Simulation summary

formula & space group & system & method & remark & energy of substitution [eV] \\
\hline
chalcopyrite silver aluminum selenide & I$\bar{4}$2d & O$_{\mathrm{Se}}$ center, 1 in 16 & HSE06 hybrid DFT & - & -2.11 \\
AuTa$_4$SiC$_2$ & P$\bar{6}$m2 & Cd$_{\mathrm{Au}}$ center, 1 in 4 & OFR2 & doubtful: it includes the strain energy of another functional's geometry & 0.56 \\
MgHg3S4 & P-43m & Cu substituting for Mg, 1 in 4 & r2SCAN meta-GGA & - & 3.13 \\
AlRh$_2$Mg & P4/mmm & In$_{\mathrm{Mg}}$ center, 1 in 8 & PET-MAD-S 1.6 (machine-learned potential) & - & -0.02 \\
AlBAs$_2$ & P$\bar{4}$m2 & Se$_{\mathrm{As}}$ center (next to 2 Al and 2 B), 1 in 16 & HSE06 hybrid DFT & doubtful: it includes the strain energy of another functional's geometry & 0.94 \\
GaTa$_2$C MAX phase & P6$_3$/mmc & Sn$_{\mathrm{Ta}}$ center, 1 in 16 & MS-PBEl & doubtful: it includes the strain energy of another functional's geometry & 4.16 \\
yttrium orthoaluminate perovskite & - & B$_{\mathrm{Al}}$ center, 1 in 8 & BEEF-vdW & doubtful: it includes the strain energy of another functional's geometry & 3.40 \\
columbite titanium dioxide & - & Y$_{\mathrm{Ti}}$ center, 1 in 8 & MACE-MPA-0+D3(BJ) (machine-learned potential) & - & 0.42 \\
Sn$_8$InCuAu$_6$ & P$\bar{3}$m1 & Bi$_{\mathrm{Sn}}$ center (site 2 of 4), 1 in 24 & DFT (PBEsol) & - & 0.38 \\
stannite HgCu$_2$GeS$_4$ & - & Ti$_{\mathrm{Hg}}$ center, 1 in 5 & vdW-DF-C09 & doubtful: it includes the strain energy of another functional's geometry & -1.49 \\
In$_2$ScKBr$_6$ & R3 & Cd$_{\mathrm{In}}$ center (site 2 of 2), 1 in 6 & r2SCAN meta-GGA & - & 0.99 \\
wurtzite ZnTe & P63mc & Hg substituting for Zn, 1 in 18 & r2SCAN+SOC & doubtful: it includes the strain energy of another functional's geometry & 0.74 \\
alpha-quartz germanium dioxide & - & vanadium atom occupying a Ge lattice site, 1 in 9 & SCAN & doubtful: it includes the strain energy of another functional's geometry & -1.98 \\
VMo$_3$S$_3$Te$_5$ & P1 & Ta$_{\mathrm{Mo}}$ center (site 1 of 3), 1 in 6 & mBEEF & doubtful: it includes the strain energy of another functional's geometry & -0.58 \\
A15 AuTi$_3$ & - & Cr$_{\mathrm{Au}}$ center, 1 in 8 & OFR2 & doubtful: it includes the strain energy of another functional's geometry & 2.26 \\
CuAu-ordered copper indium sulfide & - & Co$_{\mathrm{In}}$ center, 1 in 8 & BEEF-vdW & doubtful: it includes the strain energy of another functional's geometry & 1.01 \\